First-principles data

Q: What does PET-OMAD-S (machine-learned potential) give for AlGaAsN (space group P3m1, No. 156)?
A: The B_0 is 93 GPa.

Task: estimate the SevenNet-l3i5 (machine-learned potential) result for Li2SrO2 (space group I41/amd, No. 141).
Answer: B_0 66 GPa

Task: estimate the PBEsol result for IrZrP (space group F-43m, No. 216).
Answer: B_0 184 GPa

Task: estimate the MACE-MPA-0+D3(BJ) (machine-learned potential) result for Cd2BaCs2O4 (space group C2/m, No. 12).
Answer: B_0 39 GPa

Q: What does PET-OMAD-S+D3(BJ) (machine-learned potential) give for Mg6ZrS8 (space group Fm-3m)?
A: The B_0 is 78 GPa.

Task: estimate the PBEsol result for KLiAgVTe4 (space group I-4).
Answer: B_0 21 GPa

Task: estimate the PBEsol result for ordered NbMo0.5W0.5 (space group Ama2, No. 40).
Answer: B_0 233 GPa

Q: What does PET-MAD-S 1.6+D3(BJ) (machine-learned potential) give for ordered Al0.75Ga0.25Te0.25Se0.5S0.25 (space group Pm, No. 6)?
A: The B_0 is 32 GPa.

Task: estimate the MACE-MPA-0 (machine-learned potential) result for ScLaS2 (space group P4/mmm, No. 123).
Answer: B_0 82 GPa

Q: What does PBEsol give for Ag2CuScY2O6 (space group C2, No. 5)?
A: The B_0 is 126 GPa.

Q: What does PBEsol give for SnAuCo (space group I4/mmm, No. 139)?
A: The B_0 is 138 GPa.

Task: estimate the PET-OMat-S (machine-learned potential) result for Ti3MoCo2 (space group Fmm2).
Answer: B_0 166 GPa

Task: estimate the PET-OMAD-S+D3(BJ) (machine-learned potential) result for SnHgAg2SeS3 (space group Cm, No. 8).
Answer: B_0 48 GPa

Task: estimate the PBEsol result for TaNi4Cu (space group F-43m).
Answer: B_0 236 GPa

Q: What does PBEsol give for CsRbLiAlH6 (space group P3m1)?
A: The B_0 is 20 GPa.

Q: What does r2SCAN give for AlNiRuMn (space group F-43m, No. 216)?
A: The B_0 is 191 GPa.

Q: What does SevenNet-0 (machine-learned potential) give for ZnInAsO (space group R-3m, No. 166)?
A: The B_0 is 83 GPa.

Task: estimate the PBEsol result for SnInBr3 (space group C2/m, No. 12).
Answer: B_0 12 GPa

Q: What does HISS give for Ba2Ga4Te3Se5 (space group Pm)?
A: The B_0 is 28 GPa.

Q: What does PET-OMAD-S (machine-learned potential) give for Mo2Ta3Nb4 (space group P-3m1, No. 164)?
A: The B_0 is 178 GPa.

Q: What does PET-OMat-S (machine-learned potential) give for Pt2CdGa (space group P4/mmm)?
A: The B_0 is 146 GPa.

Task: estimate the PBEsol result for CuAl2AsSe2 (space group I-4m2).
Answer: B_0 73 GPa

Q: What does PET-MAD-S 1.6 (machine-learned potential) give for Au3FrS2 (space group P-3m1, No. 164)?
A: The B_0 is 11 GPa.

Task: estimate the PET-OMat-S (machine-learned potential) result for Mo3Nb2 (space group R-3m, No. 166).
Answer: B_0 221 GPa